Computed values

PET-OMat-S (machine-learned potential) predicts that a neutral interstitial H atom (H(i)) in hexagonal BeO (beryllia) (P63/m, No. 176) (supercell size: 36 atoms, chemical potential limit: Be-rich) has a formation energy of 2.46 eV.

DFT-PBEsol gives a neutral Ga-on-In antisite defect (GaIn) (site 2 of 3) in rhombohedral ordered In0.6Ga0.4N (R3m, No. 160) (30-atom supercell, referenced to the pure elements) a formation energy of -1.22 eV.